Computed values

4H-carborundum, Zn_Si, 4H host, defect with net charge -2 on the hexagonal silicon lattice site / PBEsol (partly with r2SCAN force constants) + T-matrix (remark: not checked against measurements; the defect's scattering is probably a little low; a weak resonance can come from the cell's size; from a small supercell, whose images affect the defect strongly) / resonant phonon-scattering frequency: 5.2 THz
Co/Co(0001), single adatom at a B-type step / transition-state theory on r2SCAN+rVV10 with RPBE's prefactor (remark: this method missed its lab check on barriers) / rate per path of hopping along the step's foot (25 °C): 2.7e+07 s⁻¹ / rate per path of hopping along the step's foot (100 °C): 2.6e+08 s⁻¹ / rate per path of hopping along the step's foot (250 °C): 3.5e+09 s⁻¹ / rate per path of hopping along the step's foot (400 °C): 1.5e+10 s⁻¹